Formula & Space group & Functional & Volume [Å³ per atom] \\
\hline
Cu$_4$As & I4/m, tetragonal & r2SCAN meta-GGA & 12.5 \\